Computed values

- Ge(111) with a monolayer of H (one on each outermost Ge atom), etch step (*Ge)GeCl3 + H2O(g) → *GeH + GeCl3(OH)(g) (H2O breaking the last Ge-Ge back bond), periodic slab with a lateral area of 1.25 nm²: HSE06-D3(BJ)//r2SCAN+rVV10 with a ωB97M-V cluster correction (remark: r2SCAN+rVV10 missed its lab check on barriers) activation energy from the adsorbed state 2.57 eV, transition-state energy relative to the separated reactants 2.34 eV, activation energy of the reverse reaction starting from the adsorbed products 1.91 eV, largest forward energy span between any two states of the reaction profile, including desorption 2.57 eV
- amorphous SiO2 with 4.1 OH per nm², reaction O-H* + O-Ta(NMe2)4* → (O)2Ta(NMe2)3* + HNMe2 (later ligand exchange; following O-H* + Ta(NMe2)5 → O-Ta(NMe2)4* + HNMe2; the grafted Ta is bonded to one O of the surface), 1.45 nm² cell: rev-vdW-DF2//r2SCAN+rVV10 (remark: r2SCAN+rVV10 missed its lab check on barriers; one patch of a glass that a learned potential made; the saddle may be that of another motion) forward reaction barrier, Ea,fwd 0.30 eV, reverse reaction barrier relative to the adsorbed product state 0.93 eV, maximum uphill energy along the full pathway through desorption, from any state to any later one 0.76 eV